First-principles data

Calculations on Sn$_2$GeS$_6$ (P$\bar{3}$1m, #162) with HSE06 yield a calculated bandgap of 2.04 eV. With r²SCAN, we obtain for Sc$_2$Zr$_5$GeSe$_{14}$ (P1, #1) a calculated density of 5.02 g/cm³, an E$_{compound}$ − E$_{competing}$ phases of 35 meV/atom and an energy of cohesion of 4.95 eV atom⁻¹.